DFT results

zinc-blende AlP (space group F-43m), vacancy on P's site, charge +3, no free-carrier scattering, 1e20 defects/cm³
functional: r2SCAN + T-matrix and Boltzmann transport
remark: this method missed its lab check on dopants that give free carriers; the defect's scattering is probably a little low; a lower structure may have been missed; this charge state may not be the stable one
k_L (T = 200 K): 49.0 W/(m K)
k_L (T = 400 K): 29.9 W/(m K)
k_L (T = 600 K): 22.5 W/(m K)

the gas-phase protolysis Pt(CH3)2(cod) + HI → Pt(CH3)(cod)I + CH4, cod: 1,5-cyclooctadiene
functional: ωB97X-D3(BJ)
r(Pt–I) for the bond formed in the first product: 2.58 Å
MBO(Pt–I) for the new bond in the first product: 0.80
Hirshfeld atomic charge of platinum in product 1: 0.35 e
length of the newly formed H–C bond in the second product: 1.10 Å
Mayer bond order of the new H-C bond in the second product: 1.00

thermal ALD of IrAl on Al/Ir-terminated IrAl(110) from IrCp(CO)2, then Al(N(CH3)2)3, then H2, doses: 10 Pa for 2 s then 100 Pa for 10 s then 100 Pa for 10 s, with 5 s purges
functional: a mean-field microkinetic model on r2SCAN+rVV10//rev-vdW-DF2 (worse than guessing on published processes)
remark: this model missed its lab check; the model has no sink for the precursor's carbon, so any that stays limits growth; no growth of IrAl, with solid Al2O3 favoured; that may be false, as this functional puts deposition too far uphill
net GPC (Al, 100 °C): 0.00 atoms/nm²
net GPC (Ir, 100 °C): 0.00 atoms/nm²

OH incorporated substitutionally on the selenium sublattice of a free-standing InSe monolayer
functional: hybrid DFT (HSE06)
remark: such values missed their lab check
(+/0) charge transition level above the VBM: 1.64 eV
(+/0) charge transition level below the CBM: 0.63 eV
vacuum-referenced (+1/0) charge transition level: -4.80 eV
(0/-) charge transition level above the VBM: 1.95 eV
(0/-) charge transition level below the CBM: 0.32 eV
vacuum-referenced (0/-1) charge transition level: -4.49 eV

cubic tungsten (space group Im3̄m, no. 229), substitutional P (W site) at the 1/2⟨111⟩ dislocation of edge character, Burgers vector 1/2⟨111⟩, line along ⟨112⟩, glide plane (110), one defect per 7.7 Å of line
functional: RPBE on PBEsol geometries
remark: the same calculation in r2SCAN missed its lab check
defect–dislocation binding energy, positive for attraction: 1.94 eV

hcp Zr (213̄3) twin boundary
functional: DFT (r2SCAN)
remark: this method missed its lab check; may depend on the cell's size
γ_GB: 0.67 J m-2
excess volume per area, ΔV/A: 0.15 Å

an O vacancy with added S near the interface of amorphous Al2O3 on amorphous InGaZn4O7, 0.2 Å into the amorphous Al2O3 from interface 1
functional: DFT (r2SCAN)
remark: one site in one model; a nearby site is lower; a lower state of another sort isn't counted; a lower structure may be missing; not checked against measurements
passivation reaction energy (negative if exothermic) exchanging atoms with orthorhombic S8 (Fermi level at mid-gap of amorphous InGaZn4O7): 0.13 eV
passivation reaction energy (negative if exothermic) from H₂S, releasing H₂, Fermi level at mid-gap of amorphous InGaZn₄O₇: 0.41 eV

isolated Ir adatom at the B-type step (triangular microfacet) on Ru(0001)
functional: RPBE
E(step foot) − E(terrace): -0.614 eV

monoclinic zirconium dioxide, Pb-on-Zr substitution, in its lowest form at each charge
functional: hybrid DFT (HSE06)
remark: the supercell may bias an open shell's anisotropy; not checked against measurements
change in defect formation energy at -1.5% volumetric strain under hydrostatic deformation, charge state +1, Fermi level at the VBM: 91 meV
change in defect formation energy at +1.5% volumetric strain under hydrostatic deformation, charge state +1, Fermi level at the VBM: -98 meV
formation enthalpy change of the defect in charge state +1 with -2% equibiaxial strain in the (001) plane, Fermi energy at the valence-band edge: 26 meV
formation enthalpy change of the defect in charge state +1 with +2% equibiaxial strain in the (001) plane, Fermi energy at the valence-band edge: -123 meV
strain-induced shift in formation energy for charge state q = +1 with E_F at the valence band maximum, uniaxial stress along [100], ε = -1%: 9 meV
strain-induced shift in formation energy for charge state q = +1 with E_F at the valence band maximum, uniaxial stress along [100], ε = +1%: -16 meV

gaseous NiBr, name: nickel monobromide
functional: binary-encounter-Bethe (BEB) theory on Hartree-Fock orbitals with an ωB97M-V threshold
remark: not checked against measurements; Hartree-Fock's electronic state may differ from DFT's
total ionisation cross section σ_ion for 10 eV electrons: 0.333 Å²
total ionisation cross section σ_ion for 12 eV electrons: 1.17 Å²
total ionisation cross section σ_ion for 15 eV electrons: 2.39 Å²
total ionisation cross section σ_ion for 20 eV electrons: 4.07 Å²
total ionisation cross section σ_ion for 30 eV electrons: 6.07 Å²
total ionisation cross section σ_ion for 50 eV electrons: 7.61 Å²

bare TiN(100), reaction [C2H3O2]* + HfCl4 → Cl* + [C2H3O2]HfCl3* at a full inhibitor layer of acetic acid (bound by AcOH → C2H3O2* + ½ H2; 5.6 per nm²), 1.78 nm² cell
functional: r2SCAN+rVV10
remark: not checked against measurements; from a constrained structure, not a true saddle
E_TS relative to the separated reactants: 0.80 eV
E_a from the adsorbed state: 1.19 eV

isolated neutral Kr–Cd atom pair, lowest electronic state found, head-on collision, by centre-of-mass energy
functional: scalar-relativistic MP2
remark: not checked against measurements
distance of closest approach r_0 at E = 1000 eV: 0.671 Å
distance of closest approach r_0 at E = 3000 eV: 0.4735 Å

monoclinic HZO (space group Pc, no. 7), complex formed by a F-on-O substitution and H at an interstitial site, polar orthorhombic phase, Hf and Zr in alternate (001) planes, charge -2, at a 3-fold site of O, C1 symmetry, local vibrational mode: the highest of 3
functional: RPBE at r2SCAN's lattice
harmonic vibrational frequency (96-site supercell, single k-point): 1711 cm^-1

monoclinic IGZO (space group P2/m, no. 10), F at an interstitial site, with its cations ordered, in its lowest form at each charge
functional: DFT (r2SCAN)
remark: the same atoms are lower as another defect; the supercell may bias an open shell's anisotropy; not checked against measurements
lowest eigenvalue of the elastic dipole tensor in charge state +1, with the Fermi level at the VBM (positive for lattice expansion): 8.0 eV
intermediate principal value of the force dipole tensor (elastic dipole, positive for dilation of the crystal) in the +1 charge state, E_F at the valence band top: 13.3 eV
highest principal component of the elastic dipole tensor, P_max (charge state +1, Fermi level at the valence band maximum, positive for expansion of the host): 14.1 eV

isolated neutral Co–Ge atom pair, lowest electronic state found, relative to the separate atoms
functional: scalar-relativistic ωB97M-V
remark: not checked against measurements
interatomic potential at 0.25 Å: 9008.3 eV
interatomic potential at 0.3 Å: 5870.5 eV
interatomic potential at 0.35 Å: 4011.2 eV
interatomic potential at 0.4 Å: 2698.0 eV
interatomic potential at 0.45 Å: 1866.9 eV
interatomic potential at 0.5 Å: 1334.1 eV

a-In–Ga–Zn–O with cation ratio In:Ga:Zn = 2:1:2, O atom (bonded to 2 In and 1 Ga; 3.42 Å from the defect) at an O vacancy holding one H (charge +1; as H on metal; the missing O was bonded to 1 In, 1 Ga and 1 Zn; nearest metals Ga at 1.8 Å, Zn at 1.9 Å, In at 2.2 Å, In at 3.5 Å and Ga at 3.5 Å)
functional: DFT (r2SCAN)
remark: such values missed their lab check; a learned potential made the glass
¹⁷O quadrupolar coupling constant C_Q: 5.58 MHz
EFG asymmetry parameter η: 0.30